DFT results

| compound | space group | system | theory | theoretical band gap [eV] |
|---|---|---|---|---|
| Cd5Hg3Se6Te2 | R3m | -0.75% uniaxial strain along [1-100] | r2SCAN | 0.00 |
| Co4ZnSi3 | R3 | - | PBEsol | 0.00 |
| Pd2AlSn | P21/c | - | TASK | 0.00 |
| C6N12O16 | P21/c | - | HSE06+D3 | 4.20 |